Relaxed structures from a DFT study of Cu on Zn's site at the perfect screw dislocation in ZnSe (F-43m)

They can include metastable forms and reference structures, such as a clean host or a free molecule. Learned potentials proposed many of the starting structures, and made any amorphous part.

The defect in the dipole's cell (CuSe288Zn287, net moment 1 μB), relaxed in r2SCAN:
576
Lattice="21.2817 -19.6264 2.0022 20.5827 19.6264 -2.0039 0 0 16.0278" pbc="T T T"
Zn 30.056 10.226 -0.96
Se 13.789 9.34 -0.814
Se 27.721 9.452 -0.75
Zn 13.805 6.886 -0.694
Zn 16.105 10.157 -0.654
Se 16.102 12.607 -0.659
Se 25.422 6.137 -0.567
Se 20.757 9.39 -0.568
Zn 23.065 10.229 -0.596
Zn 25.375 13.519 -0.629
Se 18.457 6.09 -0.524
Zn 20.761 6.936 -0.494
Se 23.064 12.683 -0.549
Zn 18.407 13.445 -0.546
Se 18.391 15.895 -0.411
Zn 20.686 16.744 -0.369
Se 23.13 2.862 -0.283
Zn 18.481 3.637 -0.338
Se 20.607 19.192 -0.102
Zn 23.221 0.413 0.049
Se 20.941 -0.436 0.069
Se 27.805 -0.405 0.133
Zn 16.343 0.345 0.063
Se 14.081 -0.512 0.164
Zn 21.03 -2.882 0.332
Se 5.661 2.92 0.309
Se 25.709 -3.639 0.433
Zn 35.911 3.582 0.436
Zn 14.104 -2.933 0.542
Zn 28.042 -2.84 0.564
Se 33.607 2.727 0.645
Zn 7.93 3.8 0.586
Se 7.962 6.227 0.717
Se 30.399 -6.935 0.81
Zn 11.801 -6.174 0.909
Se 11.797 -3.736 0.937
Zn 31.242 6.932 0.901
Se 32.732 -3.73 1.031
Se 10.293 9.395 0.959
Se 31.226 9.388 1.007
Zn 32.734 -6.166 1.058
Zn 10.309 6.941 1.061
Se 9.465 -6.945 1.158
Se 28.896 6.215 1.24
Zn 12.624 10.174 1.162
Se 12.676 2.726 1.319
Se 14.967 6.05 1.343
Zn 26.552 10.266 1.274
Se 26.555 12.719 1.349
Zn 14.933 13.422 1.334
Zn 7.103 -2.857 1.427
Zn 35.038 -2.93 1.425
Zn 28.863 3.785 1.36
Zn 24.247 6.962 1.441
Se 17.274 9.345 1.364
Se 24.245 9.418 1.392
Zn 19.581 10.187 1.431
Se 4.774 -3.648 1.535
Zn 14.979 3.583 1.528
Se 21.94 6.133 1.517
Zn 17.277 6.89 1.458
Se 19.58 12.641 1.456
Zn 21.886 13.482 1.467
Se 26.595 2.9 1.638
Se 21.865 15.936 1.614
Se 19.67 2.829 1.698
Zn 21.962 3.683 1.702
Se 35.016 -0.511 1.804
Se 6.891 -0.379 1.816
Zn 37.278 0.345 1.902
Zn 2.299 0.434 1.907
Zn 19.784 0.388 2.046
Se 17.51 -0.474 2.091
Se 24.387 -0.399 2.098
Zn 12.788 0.287 2.073
Zn 26.651 0.474 2.083
Zn 8.995 0.634 2.247
Se 20.022 -16.796 2.269
Zn 22.31 -15.935 2.259
Zn 4.485 3.745 2.326
Se 22.288 -13.486 2.443
Se 22.211 -3.687 2.357
Zn 17.564 -2.919 2.369
Zn 24.515 -2.848 2.401
Se 37.122 2.779 2.385
Zn 17.627 -12.737 2.508
Zn 24.587 -12.634 2.505
Zn 19.931 -9.437 2.535
Se 19.928 -6.984 2.513
Zn 22.233 -6.139 2.501
Se 15.272 -3.764 2.537
Se 15.317 -13.578 2.625
Se 17.624 -10.282 2.604
Se 24.589 -10.184 2.564
Se 26.903 -6.897 2.619
Zn 15.282 -6.207 2.637
Se 29.244 -3.638 2.616
Se 9.14 3.008 2.614
Zn 26.9 -9.348 2.69
Se 31.717 -0.457 2.749
Zn 32.453 3.624 2.744
Zn 12.974 -9.457 2.808
Zn 29.233 -6.097 2.779
Se 12.966 -7.009 2.882
Se 32.41 6.085 2.859
Zn 10.649 -2.854 2.968
Zn 31.585 -2.854 3.011
Zn 30.058 10.23 3.047
Se 33.898 -7.005 3.092
Se 11.475 6.09 3.113
Zn 8.3 -6.1 3.2
Se 10.777 -0.455 3.227
Zn 11.523 3.631 3.226
Se 13.788 9.341 3.194
Se 30.071 3.002 3.345
Zn 13.805 6.886 3.313
Zn 27.718 7.016 3.264
Se 27.724 9.461 3.258
Se 16.102 12.608 3.348
Se 36.207 -3.762 3.437
Se 8.305 -3.636 3.372
Se 20.759 9.389 3.436
Zn 16.105 10.157 3.353
Zn 23.069 10.225 3.404
Zn 25.375 13.519 3.376
Se 18.459 6.091 3.482
Se 25.416 6.175 3.452
Zn 20.763 6.936 3.512
Se 23.066 12.681 3.454
Zn 18.407 13.445 3.461
Zn 38.499 -2.918 3.604
Zn 3.584 -2.849 3.572
Se 16.189 2.78 3.586
Zn 25.42 3.73 3.628
Se 18.39 15.896 3.596
Zn 20.686 16.744 3.638
Zn 29.923 0.628 3.711
Se 23.136 2.872 3.728
Zn 18.482 3.638 3.67
Se 38.449 -0.473 3.883
Se 3.464 -0.397 3.877
Zn 33.721 0.285 3.906
Zn 40.723 0.389 3.93
Zn 5.72 0.499 3.87
Se 20.607 19.193 3.904
Se 20.953 -0.432 4.075
Zn 16.344 0.345 4.072
Zn 23.23 0.432 4.071
Se 23.487 -16.751 4.241
Se 14.081 -0.511 4.172
Se 27.821 -0.38 4.158
Zn 18.832 -15.987 4.304
Zn 21.034 -2.88 4.339
Se 5.661 2.921 4.317
Se 18.738 -3.73 4.382
Se 25.706 -3.642 4.442
Zn 35.913 3.583 4.443
Se 18.809 -13.535 4.49
Se 25.762 -13.439 4.51
Zn 21.111 -12.685 4.457
Se 21.107 -10.233 4.534
Se 23.412 -6.934 4.517
Zn 18.756 -6.18 4.514
Zn 14.105 -2.932 4.549
Zn 16.455 -9.47 4.623
Zn 23.413 -9.387 4.56
Se 16.452 -7.02 4.63
Zn 25.723 -6.099 4.599
Zn 28.035 -2.852 4.553
Zn 7.93 3.801 4.593
Zn 14.155 -12.743 4.662
Zn 28.064 -12.6 4.702
Se 28.071 -10.156 4.715
Se 33.611 2.725 4.652
Se 7.962 6.229 4.725
Se 14.139 -10.288 4.783
Se 30.399 -6.937 4.822
Zn 30.406 -9.391 4.93
Zn 11.803 -6.172 4.916
Se 11.799 -3.734 4.944
Zn 31.244 6.936 4.909
Se 32.734 -3.733 5.043
Se 10.292 9.4 4.971
Se 31.228 9.391 5.015
Zn 32.735 -6.17 5.067
Zn 10.309 6.944 5.07
Se 9.467 -6.941 5.166
Se 28.897 6.222 5.248
Zn 12.625 10.174 5.171
Se 12.676 2.727 5.325
Se 14.968 6.05 5.349
Zn 26.553 10.272 5.281
Zn 14.934 13.421 5.342
Zn 7.103 -2.857 5.433
Zn 35.04 -2.931 5.433
Zn 28.864 3.793 5.373
Se 17.275 9.346 5.37
Se 24.242 9.435 5.404
Zn 19.583 10.187 5.437
Se 26.555 12.724 5.357
Se 4.775 -3.648 5.542
Zn 14.979 3.583 5.535
Se 21.939 6.137 5.526
Zn 17.278 6.89 5.464
Zn 24.24 6.984 5.456
Se 19.581 12.641 5.462
Zn 21.888 13.481 5.471
Se 26.594 2.917 5.65
Se 21.866 15.935 5.619
Se 19.671 2.831 5.705
Zn 21.961 3.688 5.712
Se 35.018 -0.512 5.812
Se 6.892 -0.379 5.823
Zn 37.28 0.345 5.91
Zn 2.299 0.435 5.913
Se 17.516 -0.472 6.097
Se 24.396 -0.393 6.11
Zn 12.788 0.288 6.08
Zn 19.791 0.39 6.054
Zn 26.653 0.498 6.114
Se 20.022 -16.796 6.275
Zn 22.311 -15.934 6.266
Zn 8.995 0.634 6.254
Zn 4.486 3.747 6.333
Se 22.288 -13.485 6.45
Se 22.213 -3.684 6.364
Zn 17.568 -2.918 6.376
Zn 24.516 -2.844 6.411
Se 37.125 2.78 6.392
Zn 17.628 -12.736 6.515
Zn 24.588 -12.633 6.513
Zn 19.932 -9.435 6.542
Se 19.93 -6.982 6.52
Zn 22.235 -6.137 6.508
Se 15.275 -3.762 6.544
Se 15.319 -13.577 6.632
Se 17.625 -10.28 6.611
Se 24.589 -10.183 6.571
Se 26.903 -6.894 6.628
Zn 15.284 -6.205 6.644
Se 29.238 -3.626 6.619
Se 9.141 3.008 6.621
Zn 26.9 -9.346 6.697
Zn 32.457 3.627 6.749
Zn 12.976 -9.455 6.815
Zn 29.231 -6.089 6.784
Se 31.715 -0.452 6.754
Se 12.968 -7.007 6.89
Se 32.412 6.087 6.865
Zn 10.65 -2.853 6.975
Zn 31.583 -2.85 7.016
Se 33.898 -7.005 7.102
Se 11.477 6.09 7.119
Zn 30.058 10.233 7.054
Zn 8.302 -6.096 7.207
Se 10.778 -0.453 7.235
Zn 11.524 3.63 7.233
Se 13.79 9.34 7.201
Zn 13.806 6.886 7.32
Zn 27.717 7.021 7.271
Se 27.724 9.465 7.265
Se 36.207 -3.763 7.446
Se 8.306 -3.633 7.379
Se 30.075 3.006 7.353
Se 20.758 9.391 7.444
Zn 16.107 10.157 7.36
Zn 23.066 10.233 7.415
Se 16.104 12.607 7.355
Zn 25.376 13.522 7.384
Se 18.458 6.091 7.489
Se 25.413 6.185 7.46
Zn 20.761 6.938 7.52
Se 23.065 12.687 7.464
Zn 18.409 13.445 7.468
Zn 38.499 -2.919 7.612
Zn 3.585 -2.849 7.579
Se 16.188 2.78 7.592
Zn 25.417 3.742 7.639
Se 18.392 15.895 7.602
Zn 20.688 16.743 7.644
Zn 29.929 0.633 7.73
Se 23.136 2.876 7.737
Zn 18.481 3.639 7.676
Se 38.45 -0.473 7.891
Se 3.464 -0.397 7.884
Zn 33.723 0.288 7.912
Zn 40.724 0.39 7.937
Zn 5.72 0.499 7.876
Se 20.607 19.192 7.911
Se 20.96 -0.429 8.083
Zn 16.346 0.346 8.077
Zn 23.238 0.436 8.089
Se 23.487 -16.75 8.248
Se 14.083 -0.511 8.178
Se 27.824 -0.368 8.178
Zn 18.834 -15.986 8.311
Zn 21.038 -2.877 8.35
Se 5.661 2.921 8.323
Se 18.742 -3.727 8.389
Zn 35.917 3.584 8.449
Se 18.81 -13.534 8.497
Se 25.763 -13.436 8.517
Zn 21.112 -12.683 8.464
Se 21.108 -10.231 8.541
Se 23.413 -6.93 8.525
Zn 18.759 -6.177 8.522
Se 25.706 -3.636 8.45
Zn 16.457 -9.468 8.63
Zn 23.414 -9.384 8.567
Se 16.454 -7.018 8.637
Zn 25.723 -6.093 8.606
Zn 14.107 -2.931 8.556
Zn 28.032 -2.842 8.559
Zn 7.93 3.801 8.6
Zn 14.157 -12.741 8.668
Zn 28.065 -12.595 8.711
Se 28.071 -10.15 8.724
Se 33.615 2.727 8.657
Se 7.963 6.229 8.731
Se 14.141 -10.287 8.79
Se 30.393 -6.92 8.834
Zn 30.403 -9.379 8.94
Zn 11.804 -6.17 8.923
Zn 31.245 6.938 8.915
Se 11.8 -3.733 8.951
Se 32.729 -3.729 9.05
Se 10.294 9.399 8.973
Se 31.229 9.393 9.021
Zn 32.734 -6.166 9.075
Zn 10.31 6.943 9.075
Se 9.468 -6.939 9.173
Zn 12.626 10.175 9.176
Se 12.677 2.726 9.332
Se 28.898 6.225 9.254
Zn 26.552 10.272 9.289
Zn 14.935 13.422 9.348
Zn 7.103 -2.855 9.441
Zn 35.039 -2.929 9.441
Zn 28.864 3.798 9.381
Se 14.968 6.05 9.357
Se 17.275 9.345 9.378
Se 24.241 9.437 9.413
Zn 19.583 10.188 9.445
Se 26.555 12.724 9.364
Se 4.775 -3.646 9.549
Zn 14.98 3.583 9.542
Se 21.937 6.138 9.533
Zn 17.278 6.89 9.472
Zn 24.236 6.986 9.464
Se 19.581 12.641 9.47
Zn 21.887 13.482 9.481
Se 21.866 15.937 9.627
Se 19.668 2.831 9.711
Se 26.595 2.923 9.653
Zn 21.959 3.688 9.721
Se 35.019 -0.511 9.819
Se 6.892 -0.378 9.83
Zn 37.281 0.346 9.917
Zn 2.299 0.435 9.92
Se 17.516 -0.472 10.103
Se 24.404 -0.382 10.129
Zn 12.788 0.288 10.086
Zn 19.792 0.39 10.061
Zn 26.665 0.508 10.149
Se 20.023 -16.795 10.282
Zn 22.311 -15.933 10.273
Zn 8.996 0.635 10.26
Zn 4.486 3.746 10.34
Se 22.218 -3.679 10.374
Zn 17.568 -2.917 10.383
Zn 24.52 -2.831 10.422
Se 37.125 2.78 10.399
Se 22.29 -13.483 10.457
Zn 17.63 -12.734 10.522
Zn 24.589 -12.629 10.52
Zn 19.934 -9.433 10.549
Se 19.932 -6.979 10.527
Zn 22.237 -6.131 10.516
Se 15.321 -13.576 10.638
Se 17.627 -10.279 10.618
Se 24.591 -10.178 10.579
Se 26.902 -6.882 10.638
Se 15.276 -3.762 10.551
Se 29.226 -3.591 10.639
Se 9.141 3.008 10.627
Zn 26.901 -9.337 10.707
Zn 15.285 -6.204 10.651
Se 31.725 -0.445 10.748
Zn 12.977 -9.454 10.822
Zn 29.226 -6.065 10.798
Zn 32.465 3.632 10.754
Se 12.969 -7.006 10.896
Se 32.414 6.09 10.871
Zn 10.65 -2.852 10.982
Zn 31.585 -2.841 11.026
Se 33.9 -7.004 11.107
Se 11.477 6.09 11.125
Zn 30.058 10.23 11.061
Zn 8.302 -6.096 11.214
Se 10.777 -0.453 11.241
Zn 11.524 3.63 11.239
Se 13.79 9.341 11.207
Zn 13.806 6.886 11.327
Zn 27.716 7.018 11.278
Se 27.723 9.462 11.272
Se 8.306 -3.633 11.386
Se 30.087 3.016 11.355
Zn 16.107 10.157 11.367
Zn 23.066 10.23 11.426
Se 16.104 12.607 11.362
Zn 25.375 13.52 11.392
Se 36.208 -3.762 11.452
Se 18.458 6.091 11.497
Se 25.412 6.181 11.466
Zn 20.761 6.938 11.527
Se 20.758 9.391 11.453
Se 23.064 12.685 11.472
Zn 18.409 13.445 11.475
Zn 38.501 -2.919 11.619
Zn 3.585 -2.849 11.586
Se 16.188 2.78 11.599
Zn 25.413 3.738 11.645
Se 18.392 15.896 11.609
Zn 29.945 0.645 11.728
Se 23.132 2.87 11.74
Zn 18.481 3.638 11.684
Zn 20.687 16.744 11.652
Se 38.45 -0.473 11.898
Se 3.464 -0.397 11.891
Zn 33.725 0.294 11.923
Zn 40.723 0.39 11.944
Zn 5.72 0.499 11.883
Se 20.607 19.192 11.918
Se 20.958 -0.429 12.088
Zn 16.344 0.345 12.082
Zn 23.245 0.426 12.125
Se 14.081 -0.512 12.184
Se 27.838 -0.304 12.225
Se 23.487 -16.75 12.255
Zn 18.834 -15.986 12.318
Se 5.661 2.921 12.33
Se 18.741 -3.727 12.396
Zn 21.036 -2.874 12.357
Se 18.811 -13.533 12.505
Se 25.763 -13.437 12.524
Zn 21.113 -12.682 12.471
Se 21.11 -10.229 12.548
Se 23.417 -6.924 12.533
Zn 18.759 -6.177 12.529
Se 25.708 -3.615 12.466
Zn 35.916 3.584 12.458
Zn 16.458 -9.467 12.637
Zn 23.416 -9.379 12.575
Se 16.454 -7.018 12.644
Zn 25.725 -6.078 12.619
Zn 14.105 -2.932 12.562
Zn 28.026 -2.804 12.597
Zn 7.93 3.8 12.606
Zn 14.159 -12.739 12.675
Zn 28.065 -12.597 12.716
Se 28.072 -10.152 12.728
Se 33.613 2.729 12.666
Se 7.963 6.228 12.737
Se 14.142 -10.285 12.797
Se 30.397 -6.927 12.83
Zn 30.405 -9.384 12.941
Zn 11.803 -6.171 12.93
Zn 31.242 6.929 12.922
Se 11.799 -3.734 12.957
Se 10.294 9.397 12.978
Se 31.225 9.385 13.028
Zn 32.735 -6.164 13.079
Se 32.732 -3.728 13.054
Zn 10.31 6.942 13.081
Se 9.467 -6.941 13.18
Zn 12.625 10.175 13.182
Se 12.676 2.725 13.339
Se 28.893 6.209 13.259
Zn 26.552 10.268 13.296
Zn 7.103 -2.856 13.448
Zn 35.039 -2.928 13.446
Zn 28.849 3.777 13.382
Se 14.967 6.05 13.364
Se 17.274 9.345 13.385
Se 24.242 9.428 13.422
Se 26.555 12.721 13.371
Zn 14.934 13.422 13.354
Zn 14.979 3.583 13.549
Se 21.937 6.137 13.541
Zn 17.277 6.889 13.479
Zn 24.24 6.976 13.474
Zn 19.582 10.187 13.452
Se 19.58 12.641 13.477
Zn 21.886 13.482 13.488
Se 4.775 -3.647 13.556
Se 26.596 2.859 13.62
Se 21.865 15.936 13.635
Se 19.668 2.829 13.718
Zn 21.96 3.686 13.721
Se 35.015 -0.51 13.829
Se 6.891 -0.379 13.837
Zn 37.277 0.344 13.925
Zn 2.299 0.435 13.927
Se 17.511 -0.474 14.109
Se 24.438 -0.359 14.134
Zn 12.788 0.287 14.093
Zn 19.787 0.387 14.062
Cu 26.682 0.509 14.148
Se 20.023 -16.796 14.29
Zn 22.311 -15.934 14.28
Zn 8.995 0.634 14.267
Zn 4.486 3.745 14.347
Se 22.218 -3.677 14.38
Zn 17.565 -2.919 14.388
Zn 24.513 -2.799 14.437
Se 37.124 2.779 14.407
Se 22.289 -13.485 14.463
Zn 17.629 -12.735 14.529
Zn 24.588 -12.632 14.526
Se 19.932 -6.979 14.534
Zn 22.237 -6.129 14.524
Se 15.32 -13.576 14.646
Se 17.626 -10.279 14.625
Se 24.59 -10.181 14.585
Zn 19.933 -9.433 14.556
Se 26.904 -6.891 14.641
Se 15.273 -3.764 14.558
Se 29.238 -3.623 14.635
Se 9.141 3.008 14.634
Zn 26.9 -9.343 14.711
Zn 15.282 -6.207 14.658
Zn 12.973 -9.458 14.829
Zn 29.232 -6.086 14.798
Se 31.71 -0.447 14.762
Zn 32.443 3.619 14.766
Se 12.966 -7.01 14.903
Se 32.407 6.08 14.879
Zn 10.649 -2.854 14.989
Zn 31.581 -2.843 15.029
Se 33.899 -7.004 15.112
Se 11.476 6.089 15.132
Zn 8.301 -6.098 15.222
Se 10.777 -0.454 15.248
Zn 11.524 3.629 15.246
Zn 27.716 7.007 15.283
Se 8.305 -3.635 15.393
Se 30.064 2.99 15.36
Se 36.208 -3.762 15.458
Zn 38.5 -2.919 15.626
Zn 3.585 -2.85 15.593
Se 16.188 2.779 15.607
Zn 25.426 3.676 15.631
Zn 29.891 0.61 15.723
Se 38.45 -0.474 15.905
Se 3.464 -0.398 15.898
Zn 33.71 0.289 15.931
Zn 5.72 0.498 15.891
Zn 40.723 0.389 15.951
Se 23.487 -16.751 16.262
Zn 18.833 -15.987 16.325
Se 18.735 -3.732 16.403
Se 18.809 -13.535 16.512
Se 25.762 -13.439 16.53
Zn 21.111 -12.685 16.478
Se 23.412 -6.933 16.538
Zn 18.755 -6.181 16.535
Se 21.107 -10.232 16.555
Zn 16.454 -9.471 16.643
Zn 23.413 -9.386 16.581
Zn 25.722 -6.093 16.621
Zn 14.153 -12.746 16.682
Zn 28.065 -12.599 16.723
Se 28.071 -10.156 16.734
Se 16.451 -7.021 16.651
Se 14.138 -10.29 16.804
Zn 30.406 -9.389 16.948
